DFT results

crystal  system  functional  remark  oxygen K-edge photoabsorption onset (defined by σ reaching 0.25 Mb) [eV]  intensity-weighted mean energy of the O K-edge absorption (528–548 eV) [eV]  energy position of peak 1 of 2 in the O K-edge X-ray absorption near-edge structure [eV]  energy of the 2nd of 2 peaks in the O K-edge XANES [eV]
a-InGaZnO4 obtained at a quenching rate of 3 K ps⁻¹  O atom (neighbours Ga at 1.86 Å (which has 4 O), Zn at 1.98 Å (5 O), Ga at 2.09 Å (6 O), In at 2.39 Å (3 O); 3.49 Å from the defect) at an O vacancy (charge 0; the missing O was bonded to 1 In, 1 Ga and 2 Zn; nearest metals In at 1.5 Å, Ga at 1.8 Å, Zn at 2.2 Å, Zn at 2.7 Å and Ga at 3.5 Å), convolved with a 1 eV broadening function, energies calibrated on the observed peak of ZnO  r²SCAN with a full core hole  such values missed their lab check; a learned potential made the glass; includes a lasting rearrangement of the glass  532.45  538.51  534.7  539.5